Simulation summary

Formula	Space group	Method	Remark	Magnetic moment [μB/atom]
Fe12O15(OH)6·H2O	C2, #5	r2SCAN+U+rVV10	-	0.0
SnCa2I3	P-3m1, #164	r2SCAN+rVV10	-	0.0
Fe7Ni2Mg3O15F	R3m, #160	r2SCAN	the magnetic order is undecided	0.5
iron(III) fluoride (FeF3)	I4/mcm, #140	r2SCAN+U	-	0.0
WRuCu2O6	P2/c, #13	r2SCAN	the magnetic order is undecided	0.2
BeMgS2	P41212, #92	r2SCAN+rVV10	-	0.0
TiScSbO6	Pbcn, #60	r2SCAN+rVV10	-	0.0
Ga2Fe2Ge3	Pnma, #62	r2SCAN	-	0.0
Cs4Sn2Ge7	Fmm2	HSE06	-	0.0
RhV	Pm-3m, #221	r2SCAN	-	1.0
GaFeNiZnO5	Pm, #6	r2SCAN+U	-	0.0
Bi2MoO5	C2/m	r2SCAN+rVV10	-	0.0